Q: What does r2SCAN give for MgNb (space group #221)?
A: The volume is 18.8 Å^3/atom.

Task: estimate the r2SCAN result for Fe4Be23B4 (space group #166).
Answer: volume 7.6 Å^3/atom

Q: What does PBEsol+DMFT at 600 K with a fixed double counting, paramagnetic give for VPd5 (space group #65) (double counting: fixed, bands: pbesol, kelvin: 600)?
A: The PM-state E_gap (DMFT) is 0.0 eV, the m*/m_band (DMFT) is 1.59, the Sommerfeld coefficient γ per formula unit from DMFT is 29.6 mJ/(mol K²), the largest screened local moment along one axis from paramagnetic DMFT is 1.03 μB and the largest unscreened (instantaneous) local moment along one axis within DMFT is 2.13 μB.

Task: estimate the r2SCAN+U result for SrTi3O4 (space group #71).
Answer: heat of formation -2.73 eV per atom

Q: What does r2SCAN+U+rVV10 give for CuZn9O10 (space group #1)?
A: The modulus of rigidity (G) is 38 GPa.

Q: What does r2SCAN+rVV10 give for the (211) surface of NbFe2 (space group Fd-3m)?
A: The surface formation energy is 3.06 J/m^2.

Task: estimate the PET-MAD, harmonic, on a structure that the potential relaxed and DFT didn't result for Ge2SiP4 (space group Pnma).
Answer: lowest Γ-point optical phonon frequency from a machine-learned potential (negative if imaginary) 21 cm^-1, ω_max(Γ) (MLIP, no LO-TO splitting) 481 cm^-1, lowest cell-doubling zone-boundary phonon frequency (MLIP, imaginary modes shown as negative) 15 cm^-1, MLIP minimum phonon frequency ω_min (negative if imaginary, otherwise 0) 0 cm^-1, phonon ω_max (MLIP) 482 cm^-1 and first moment of the normalised phonon DOS from a machine-learned potential 262 cm^-1

Task: estimate the HSE06 result for Ba2CuSb (space group #225).
Answer: calculated smallest direct band-gap energy Eg,dir 1.03 eV

Q: What does r2SCAN give for AcNiSb (space group #216)?
A: The volumetric mass density is 8.56 g/cc, the energy above the lowest-energy combination of other phases is 237 meV per atom and the cohesive energy is 4.35 eV per atom.

Task: estimate the r2SCAN+rVV10 result for Ag2MgO2 (space group #2).
Answer: volumetric mass density 6.59 g/cc, energy above the lowest-energy combination of other phases 54 meV per atom, cohesive energy 4.02 eV per atom and density of states at the Fermi energy 0.05 per eV per atom

Task: estimate the r2SCAN result for the BaHg2(AsO4)2(101) surface (space group #2).
Answer: surface formation energy 0.32 J/m^2

Task: estimate the r2SCAN+rVV10 result for Au2WSiTe5 (space group #2).
Answer: heat of formation -0.04 eV per atom